Calculated properties

compound; case; theory; remark; isotropic hyperfine parameter a for ²⁷Al [MHz]; axial hyperfine coupling constant b of ²⁷Al with A∥ = a + 2b [MHz]
corundum (Al₂O₃); nitrogen substitutional on oxygen adjacent to a nitrogen substitutional on oxygen, charge +2, spin 1, about C1 symmetry, nucleus: Al with 4 O at 1.74 to 2.08 Å and 2 N at 1.94 to 2.08 Å, 1.94 Å from the atom with the most spin; DFT-HSE06; the isotropic part lacks core polarization; -6.50; 2.80
wurtzite AlN; interstitial hydrogen atom, charge 0, spin 1/2, about C3v symmetry, nucleus: Al with 4 N at 1.88 to 1.90 Å, 3.69 Å from the atom with the most spin, mean of 3 alike; PBEsol on HSE06 geometries; "this charge is never the stable one; the isotropic part lacks core polarization"; 7.54; 0.65